formula  symmetry  method  remark  net magnetization [Bohr magnetons per atom]
Ge4AsTe5  No. 71  r2SCAN+rVV10  -  0.00
CdMgS2  No. 115  DFT-HSE06  -  0.00
InSc16Ge7Se32  No. 215  HSEsol  -  0.00
FeSn2  Fddd  DFT-r2SCAN  -  0.77
FeVMoO7  P-1  r2SCAN+U  -  0.00
Ca2HoTaO6  P21/c  DFT-r2SCAN  4f moments left out  0.00
lithium metathioborate  No. 122  DFT-r2SCAN  -  0.00
Sc4N  C2/c  r2SCAN+rVV10  -  0.00